Calculated properties

(11-20)-oriented trigonal Ge3Si3C2 surface (P3m1, No. 156), film thickness 5.0 Å
functional: DFT-PBEsol
E_surf: 0.77 J m-2

(100)-oriented tetragonal KIn2Ga2 surface (I4/mmm, No. 139), film thickness 6.9 Å
functional: DFT-PBE
remark: doubtful: it includes the strain energy of another functional's geometry
E_surf: 0.43 J m-2

(111)-oriented fcc nickel surface, film thickness 8.0 Å
functional: DFT-PBEsol
E_surf: 2.29 J m-2
expt.: Ni (Fm-3m): mean surface energy 2.28 J/m² (crystal-vapor)

(11-20)-oriented rhombohedral Zn2SSe surface (R3m, No. 160), film thickness 7.8 Å
functional: PBE+D3(BJ)
remark: doubtful: it includes the strain energy of another functional's geometry
E_surf: 0.59 J m-2